Formula, Symmetry, Theory, Result
monoclinic CsK2CuF6, No. 14, r2SCAN, EFG Vzz (Cs) -11.5 ×10²¹ V/m²; electric field gradient asymmetry η at the cesium nucleus 0.96; abs(CQ) for Cs 0.958 MHz; highest-frequency Cs NQR line 0.185 MHz; EFG Vzz (K) 2.14 ×10²¹ V/m²; electric field gradient asymmetry η at the potassium nucleus 0.59
BaZn3F9, P6/mmm, r2SCAN, EFG Vzz (Ba) 7.16 ×10²¹ V/m²; electric field gradient asymmetry η at the barium nucleus 0.00; abs(CQ) for Ba 40.9 MHz; highest-frequency Ba NQR line 20.4 MHz; EFG Vzz (Zn) -2.04 ×10²¹ V/m²; electric field gradient asymmetry η at the zinc nucleus 0.09
LaRhN, P42/mmc, r2SCAN, EFG Vzz (La) -3.40 ×10²¹ V/m²; electric field gradient asymmetry η at the lanthanum nucleus 0.00; abs(CQ) for La 16.9 MHz; highest-frequency La NQR line 3.63 MHz; EFG Vzz (Rh) -14.1 ×10²¹ V/m²; electric field gradient asymmetry η at the rhodium nucleus 0.12
tetragonal U3Si2, No. 127, r2SCAN, EFG Vzz (Si) 1.31 ×10²¹ V/m²; electric field gradient asymmetry η at the silicon nucleus 0.24